Task: estimate the r²SCAN result for CrY3C3 (space group Cmcm).
Answer: energy of formation -0.4 eV/atom